Calculations on Ba3SrAg4Te6 (Cm) with DFT-PBEsol (remark: without LO-TO splitting) yield a maximum zone-center phonon frequency (no LO-TO splitting) of 142 cm-1.